Computed values

r2SCAN+rVV10 run on a free-standing (111) film of 3 cation layers cut from polar orthorhombic (Pca21) HfO2, polar axis c, with 1 × (OH⁻ added on the positive face and H⁺ added on the negative face) per 45 Å² cell (remark: not checked against measurements; sensitive to the arrangement of H; the k-mesh can miss a band edge) finished: χ (bulk CBM, P⁺ surface) = 2.06 eV, electron affinity E_vac − EC (bulk EC, surface with negative bound polarization charge) = 1.67 eV
r²SCAN run on amorphous In-Ga-Zn-O (In:Ga:Zn = 4:2:3), Zn atom (with a share of the trapped electrons; neighbours O at 1.96, 1.96 and 2.05 Å; nearest metal In at 2.74 Å; 2.91 Å from the defect) at interstitial H (charge -1; as a hydroxyl; nearest metals Zn at 2.3 Å, Ga at 2.5 Å, Zn at 2.6 Å, In at 2.8 Å and Zn at 2.9 Å) (remark: such values missed their lab check; a learned potential made the glass; it may ionize in a larger cell; metals trap two of the electrons, and in HSE06 such forms are almost never as stable as charge +1; includes a lasting rearrangement of the glass) finished: ⁶⁷Zn quadrupole coupling constant (C_Q) = -14.6 MHz, asymmetry parameter of the nuclear quadrupole interaction = 0.22